First-principles data

1. intermetallic Mg3Rh2NiIn3 [#189], neutral Ni antisite on the Rh site (NiRh), 27-atom cell, from the pure elements: DFT (LDA) (remark: doubtful: it includes the strain energy of another functional's geometry) defect formation enthalpy ΔH_f 0.87 eV
2. intermetallic Ti6InBi [#38], neutral vacancy on the Ti sublattice (VTi) (site 3 of 4), 32-atom cell, from the pure elements: hybrid DFT (HSE06) (remark: doubtful: it includes the strain energy of another functional's geometry) defect formation enthalpy ΔH_f 1.24 eV